Computed values

Formula, Space group, System, Method, Result
ZnAl2Se3S, Cm, -, r2SCAN, "max. Γ phonon freq. (computed cell) 433.5 cm-1; E_mix (ref. ZnAl2Se4 and ZnAl2S4, both P-42m) 5.369 meV per atom"
K2HfF4BrCl, Cm, -, r2SCAN, max. Γ phonon freq. (computed cell) 576.0 cm-1
HgZnSeS, Cc, -, HSE06, "max. Γ phonon freq. (computed cell) 298.5 cm-1; E_mix (ref. HgZnS2 and HgZnSe2, both I-42d) 4.030 meV per atom"
Sr2MnZnO2Se2, Cm, lattice parameters set to Sr2MnZnO2S2 values, PET-OMat-S (machine-learned potential), max. Γ phonon freq. (computed cell) 601.8 cm-1
Bi3SbTe6, Cm, -, PET-OMAD-S+D3(BJ) (machine-learned potential), "max. Γ phonon freq. (computed cell) 156.3 cm-1; E_mix (ref. Bi2Te3 and Sb2Te3, both R3m) 0.253 meV per atom"
tin(IV) oxide, C2/m, -, SevenNet-l3i5 (machine-learned potential), max. Γ phonon freq. (computed cell) 702.2 cm-1
NaScCu2Cl6 (sodium scandium copper chloride), R-3, -, HSE06, max. Γ phonon freq. (computed cell) 302.1 cm-1
InGa2AlAsP3, Cm, -, PBEsol, "max. Γ phonon freq. (computed cell) 409.4 cm-1; E_mix (ref. InGa2AlP4 and InGa2AlAs4, both P-42m) 5.269 meV per atom"
BeHgS2 (beryllium mercury sulfide), P-4m2, -, r2SCAN, max. Γ phonon freq. (computed cell) 527.1 cm-1
In6Bi2SbTe2Se, Cm, -, PET-MAD-S 1.6 (machine-learned potential), max. Γ phonon freq. (computed cell) 136.9 cm-1
RbTlCuAuI4, C2, -, HSE06, max. Γ phonon freq. (computed cell) 242.6 cm-1
LaLuV2O8, I-4m2, -, r2SCAN, "max. Γ phonon freq. (computed cell) 915.1 cm-1; E_mix (ref. LaVO4 and LuVO4, both I41/amd) 28.14 meV per atom"
lanthanum orthoarsenate, I41/amd, -, HISS, max. Γ phonon freq. (computed cell) 911.8 cm-1
TiSHBr, R3m, -, rVV10, max. Γ phonon freq. (computed cell) 1163 cm-1
Mg3Hf3Ir3InGa2, Imm2, -, r2SCAN, "max. Γ phonon freq. (computed cell) 328.6 cm-1; E_mix (ref. MgHfIrIn and MgHfIrGa, both F-43m) 4.463 meV per atom"
BaMnSO, P21/m, "+2% equibiaxial strain in (010), other strain components zero", HSE06, max. Γ phonon freq. (computed cell) 642.9 cm-1; largest local magnetic moment (spin contribution) 4.067 Bohr magnetons; E(ε) − E(0) 7.224 meV per atom; average of the two in-plane principal stresses (tension taken as positive) 2.672 GPa